Calculated properties

HSE06 + Boltzmann transport with a constant relaxation time run on Au in Fm-3m, r2SCAN structure (remark: the same calculation in r2SCAN missed its lab check on Hall coefficients for a constant mean free path) finished: 295 K ordinary Hall coeff. (low field, − for electrons, + for holes) = -0.791 ×10⁻¹⁰ m³/C
r2SCAN + Boltzmann transport with a constant mean free path run on LuB2C in Pbam, at the r2SCAN equilibrium geometry, lattice constants ordered c < a < b (remark: this method missed its lab check; the bands' parts of the mean Hall coefficient nearly cancel, so unequal scattering could change even its sign; so anisotropic that a polycrystal's value can lie far from the mean) finished: initial slope dρ_H/dB of the ordinary Hall resistivity for B ∥ a at 295 K (negative if electron-like) = -0.649 ×10⁻¹⁰ m³/C, ordinary Hall effect (OHE) coefficient in a weak b-axis magnetic field at 295 K (negative for electrons) = 0.024 ×10⁻¹⁰ m³/C, 295 K low-field ordinary Hall coefficient (B along c, electrons negative, holes positive) = 0.966 ×10⁻¹⁰ m³/C, orientation-averaged normal Hall coefficient at 295 K (low field, negative for n-type conduction) = 0.114 ×10⁻¹⁰ m³/C
r2SCAN+SOC + Boltzmann transport with a constant relaxation time run on niobium monosulfide in P-6m2, after r2SCAN structural relaxation (remark: the same calculation in r2SCAN missed its lab check on Hall coefficients for a constant mean free path) finished: initial slope dρ_H/dB of the ordinary Hall resistivity for B ∥ a at 295 K (negative if electron-like) = -0.781 ×10⁻¹⁰ m³/C, 295 K low-field ordinary Hall coefficient (B along c, electrons negative, holes positive) = -2.06 ×10⁻¹⁰ m³/C, orientation-averaged normal Hall coefficient at 295 K (low field, negative for n-type conduction) = -1.21 ×10⁻¹⁰ m³/C
HSE06 + Boltzmann transport with a constant mean free path run on YRu2Si2 in I4/mmm, after r2SCAN structural relaxation (remark: the same calculation in r2SCAN missed its lab check) finished: initial slope dρ_H/dB of the ordinary Hall resistivity for B ∥ a at 295 K (negative if electron-like) = 2.27 ×10⁻¹⁰ m³/C, 295 K low-field ordinary Hall coefficient (B along c, electrons negative, holes positive) = 0.512 ×10⁻¹⁰ m³/C, orientation-averaged normal Hall coefficient at 295 K (low field, negative for n-type conduction) = 1.68 ×10⁻¹⁰ m³/C
r2SCAN+SOC + Boltzmann transport with a constant mean free path run on CaPtSi in P21/c, structure optimized with r2SCAN, axes chosen so that c > a > b (remark: the same calculation in r2SCAN missed its lab check; a component's sign depends on the scattering that is assumed) finished: orientation-averaged normal Hall coefficient at 295 K (low field, negative for n-type conduction) = 2.75 ×10⁻¹⁰ m³/C
PBEsol + Boltzmann transport with electron-phonon scattering run on CsCl-type LiPd (remark: the same calculation in r2SCAN missed its lab check on Hall coefficients for a constant mean free path) finished: 295 K ordinary Hall coeff. (low field, − for electrons, + for holes) = -0.724 ×10⁻¹⁰ m³/C, phonon-limited Hall mobility μ_H at 295 K = 22 cm2/V·s
PBEsol + Boltzmann transport with a constant relaxation time run on La2Ni5B4 in C2/m, crystal structure from r²SCAN, cell edges b, c, a in order of increasing length (remark: the same calculation in r2SCAN missed its lab check on Hall coefficients for a constant mean free path; so anisotropic that a polycrystal's value can lie far from the mean) finished: orientation-averaged normal Hall coefficient at 295 K (low field, negative for n-type conduction) = -0.951 ×10⁻¹⁰ m³/C
PBEsol + Boltzmann transport with a constant mean free path run on alpha-pentatantalum trisilicide, after r2SCAN structural relaxation (remark: the same calculation in r2SCAN missed its lab check) finished: initial slope dρ_H/dB of the ordinary Hall resistivity for B ∥ a at 295 K (negative if electron-like) = -4.36 ×10⁻¹⁰ m³/C, 295 K low-field ordinary Hall coefficient (B along c, electrons negative, holes positive) = -5.03 ×10⁻¹⁰ m³/C, orientation-averaged normal Hall coefficient at 295 K (low field, negative for n-type conduction) = -4.58 ×10⁻¹⁰ m³/C
HSE06 + Boltzmann transport with a constant mean free path run on rock-salt mercury telluride in Fm-3m, after r2SCAN structural relaxation (remark: the same calculation in r2SCAN missed its lab check; without dispersion, so weakly bound layers or chains may lie too far apart; the lattice has imaginary phonons at 295 K in one or more functionals; the mean Hall coefficient's sign depends on the scattering that is assumed) finished: 295 K ordinary Hall coeff. (low field, − for electrons, + for holes) = 2.48 ×10⁻¹⁰ m³/C
PBEsol + Boltzmann transport with a constant relaxation time run on L12 YPt3, after r2SCAN structural relaxation (remark: the same calculation in r2SCAN missed its lab check on Hall coefficients for a constant mean free path) finished: 295 K ordinary Hall coeff. (low field, − for electrons, + for holes) = 2.43 ×10⁻¹⁰ m³/C
r2SCAN+SOC + Boltzmann transport with a constant mean free path run on TaNiP in Pnma, structure optimized with r2SCAN, axes chosen so that c > a > b (remark: the same calculation in r2SCAN missed its lab check) finished: initial slope dρ_H/dB of the ordinary Hall resistivity for B ∥ a at 295 K (negative if electron-like) = 48.7 ×10⁻¹⁰ m³/C, ordinary Hall effect (OHE) coefficient in a weak b-axis magnetic field at 295 K (negative for electrons) = 44.1 ×10⁻¹⁰ m³/C, 295 K low-field ordinary Hall coefficient (B along c, electrons negative, holes positive) = -32.4 ×10⁻¹⁰ m³/C, orientation-averaged normal Hall coefficient at 295 K (low field, negative for n-type conduction) = 20.2 ×10⁻¹⁰ m³/C
r2SCAN + Boltzmann transport with a constant mean free path run on ZrPdGe in Pnma, structure optimized with r2SCAN, axes chosen so that c > a > b (remark: this method missed its lab check; its Fermi surface is small, so slight doping could change this greatly; the bands' parts of the mean Hall coefficient nearly cancel, so unequal scattering could change even its sign) finished: initial slope dρ_H/dB of the ordinary Hall resistivity for B ∥ a at 295 K (negative if electron-like) = -278 ×10⁻¹⁰ m³/C, ordinary Hall effect (OHE) coefficient in a weak b-axis magnetic field at 295 K (negative for electrons) = 91.1 ×10⁻¹⁰ m³/C, 295 K low-field ordinary Hall coefficient (B along c, electrons negative, holes positive) = 94.4 ×10⁻¹⁰ m³/C, orientation-averaged normal Hall coefficient at 295 K (low field, negative for n-type conduction) = -30.8 ×10⁻¹⁰ m³/C
LAK + Boltzmann transport with a constant relaxation time run on Na2HgPb in Cmcm, structure relaxed with r2SCAN, axes chosen so that a > b > c (remark: the same calculation in r2SCAN missed its lab check on Hall coefficients for a constant mean free path; a component's sign depends on the scattering that is assumed; so anisotropic that a polycrystal's value can lie far from the mean) finished: initial slope dρ_H/dB of the ordinary Hall resistivity for B ∥ a at 295 K (negative if electron-like) = -24.8 ×10⁻¹⁰ m³/C, ordinary Hall effect (OHE) coefficient in a weak b-axis magnetic field at 295 K (negative for electrons) = 80.9 ×10⁻¹⁰ m³/C, 295 K low-field ordinary Hall coefficient (B along c, electrons negative, holes positive) = 68.1 ×10⁻¹⁰ m³/C, orientation-averaged normal Hall coefficient at 295 K (low field, negative for n-type conduction) = 41.4 ×10⁻¹⁰ m³/C
PBEsol + Boltzmann transport with a constant relaxation time run on shandite Rh3Tl2S2, after r2SCAN structural relaxation (remark: the same calculation in r2SCAN missed its lab check on Hall coefficients for a constant mean free path) finished: initial slope dρ_H/dB of the ordinary Hall resistivity for B ∥ a at 295 K (negative if electron-like) = 5.50 ×10⁻¹⁰ m³/C, 295 K low-field ordinary Hall coefficient (B along c, electrons negative, holes positive) = 9.63 ×10⁻¹⁰ m³/C, orientation-averaged normal Hall coefficient at 295 K (low field, negative for n-type conduction) = 6.88 ×10⁻¹⁰ m³/C
r2SCAN + Boltzmann transport with a constant mean free path run on Sc3Cu4Ge4 in Immm, relaxed using the r2SCAN functional, a the shortest axis and c the longest (remark: this method missed its lab check; a component's sign depends on the scattering that is assumed; so anisotropic that a polycrystal's value can lie far from the mean) finished: initial slope dρ_H/dB of the ordinary Hall resistivity for B ∥ a at 295 K (negative if electron-like) = 7.73 ×10⁻¹⁰ m³/C, ordinary Hall effect (OHE) coefficient in a weak b-axis magnetic field at 295 K (negative for electrons) = 5.35 ×10⁻¹⁰ m³/C, 295 K low-field ordinary Hall coefficient (B along c, electrons negative, holes positive) = 11.7 ×10⁻¹⁰ m³/C, orientation-averaged normal Hall coefficient at 295 K (low field, negative for n-type conduction) = 8.26 ×10⁻¹⁰ m³/C
LAK + Boltzmann transport with a constant mean free path run on Y2MgCu2 in P4/mbm, after r2SCAN structural relaxation (remark: the same calculation in r2SCAN missed its lab check; the mean Hall coefficient's sign depends on the scattering that is assumed) finished: initial slope dρ_H/dB of the ordinary Hall resistivity for B ∥ a at 295 K (negative if electron-like) = -0.764 ×10⁻¹⁰ m³/C, 295 K low-field ordinary Hall coefficient (B along c, electrons negative, holes positive) = 0.135 ×10⁻¹⁰ m³/C, orientation-averaged normal Hall coefficient at 295 K (low field, negative for n-type conduction) = -0.464 ×10⁻¹⁰ m³/C
HSE06 + Boltzmann transport with a constant mean free path run on Cs5Cd2Tl11 in Amm2, r2SCAN cell and atomic positions, with b > c > a (remark: the same calculation in r2SCAN missed its lab check; so anisotropic that a polycrystal's value can lie far from the mean) finished: initial slope dρ_H/dB of the ordinary Hall resistivity for B ∥ a at 295 K (negative if electron-like) = 139 ×10⁻¹⁰ m³/C, ordinary Hall effect (OHE) coefficient in a weak b-axis magnetic field at 295 K (negative for electrons) = 74.9 ×10⁻¹⁰ m³/C, 295 K low-field ordinary Hall coefficient (B along c, electrons negative, holes positive) = 58.6 ×10⁻¹⁰ m³/C, orientation-averaged normal Hall coefficient at 295 K (low field, negative for n-type conduction) = 90.8 ×10⁻¹⁰ m³/C
PBEsol + Boltzmann transport with a constant mean free path run on Zr5CdPb3 in P63/mcm, after r2SCAN structural relaxation (remark: the same calculation in r2SCAN missed its lab check; so anisotropic that a polycrystal's value can lie far from the mean) finished: initial slope dρ_H/dB of the ordinary Hall resistivity for B ∥ a at 295 K (negative if electron-like) = -4.36 ×10⁻¹⁰ m³/C, 295 K low-field ordinary Hall coefficient (B along c, electrons negative, holes positive) = 17.8 ×10⁻¹⁰ m³/C, orientation-averaged normal Hall coefficient at 295 K (low field, negative for n-type conduction) = 3.03 ×10⁻¹⁰ m³/C
HSE06 + Boltzmann transport with a constant relaxation time run on Y2Rh3Sn5 in Cmc21, r2SCAN cell and atomic positions, with b > c > a (remark: the same calculation in r2SCAN missed its lab check on Hall coefficients for a constant mean free path; so anisotropic that a polycrystal's value can lie far from the mean) finished: initial slope dρ_H/dB of the ordinary Hall resistivity for B ∥ a at 295 K (negative if electron-like) = 6.06 ×10⁻¹⁰ m³/C, ordinary Hall effect (OHE) coefficient in a weak b-axis magnetic field at 295 K (negative for electrons) = 3.30 ×10⁻¹⁰ m³/C, 295 K low-field ordinary Hall coefficient (B along c, electrons negative, holes positive) = 6.07 ×10⁻¹⁰ m³/C, orientation-averaged normal Hall coefficient at 295 K (low field, negative for n-type conduction) = 5.14 ×10⁻¹⁰ m³/C
HSE06 + Boltzmann transport with a constant mean free path run on NbNiP2 in Pnma, structure optimized with r2SCAN, axes chosen so that c > a > b (remark: the same calculation in r2SCAN missed its lab check) finished: initial slope dρ_H/dB of the ordinary Hall resistivity for B ∥ a at 295 K (negative if electron-like) = 10.9 ×10⁻¹⁰ m³/C, ordinary Hall effect (OHE) coefficient in a weak b-axis magnetic field at 295 K (negative for electrons) = 3.36 ×10⁻¹⁰ m³/C, 295 K low-field ordinary Hall coefficient (B along c, electrons negative, holes positive) = 1.68 ×10⁻¹⁰ m³/C, orientation-averaged normal Hall coefficient at 295 K (low field, negative for n-type conduction) = 5.30 ×10⁻¹⁰ m³/C
PBEsol + Boltzmann transport with a constant mean free path run on LaRuGe in P4/nmm, r2SCAN structure (remark: the same calculation in r2SCAN missed its lab check; a component's sign depends on the scattering that is assumed) finished: initial slope dρ_H/dB of the ordinary Hall resistivity for B ∥ a at 295 K (negative if electron-like) = 0.857 ×10⁻¹⁰ m³/C, 295 K low-field ordinary Hall coefficient (B along c, electrons negative, holes positive) = 3.96 ×10⁻¹⁰ m³/C, orientation-averaged normal Hall coefficient at 295 K (low field, negative for n-type conduction) = 1.89 ×10⁻¹⁰ m³/C
r2SCAN + Boltzmann transport with a constant relaxation time run on YRh2B2C in I4/mmm, after r2SCAN structural relaxation (remark: this method missed its lab check on Hall coefficients for a constant mean free path) finished: initial slope dρ_H/dB of the ordinary Hall resistivity for B ∥ a at 295 K (negative if electron-like) = 1.76 ×10⁻¹⁰ m³/C, 295 K low-field ordinary Hall coefficient (B along c, electrons negative, holes positive) = 1.30 ×10⁻¹⁰ m³/C, orientation-averaged normal Hall coefficient at 295 K (low field, negative for n-type conduction) = 1.61 ×10⁻¹⁰ m³/C
PBEsol + Boltzmann transport with a constant relaxation time run on Ta2Te3 in C2/m, r2SCAN structure, axes b < c < a (remark: the same calculation in r2SCAN missed its lab check on Hall coefficients for a constant mean free path; without dispersion, so weakly bound layers or chains may lie too far apart; so anisotropic that a polycrystal's value can lie far from the mean) finished: orientation-averaged normal Hall coefficient at 295 K (low field, negative for n-type conduction) = -10.5 ×10⁻¹⁰ m³/C
r2SCAN + Boltzmann transport with a constant mean free path run on Pt3Ge2 in Cmcm, r2SCAN structure, axes a < c < b (remark: this method missed its lab check; a component's sign depends on the scattering that is assumed) finished: initial slope dρ_H/dB of the ordinary Hall resistivity for B ∥ a at 295 K (negative if electron-like) = 0.403 ×10⁻¹⁰ m³/C, ordinary Hall effect (OHE) coefficient in a weak b-axis magnetic field at 295 K (negative for electrons) = -0.359 ×10⁻¹⁰ m³/C, 295 K low-field ordinary Hall coefficient (B along c, electrons negative, holes positive) = -1.27 ×10⁻¹⁰ m³/C, orientation-averaged normal Hall coefficient at 295 K (low field, negative for n-type conduction) = -0.409 ×10⁻¹⁰ m³/C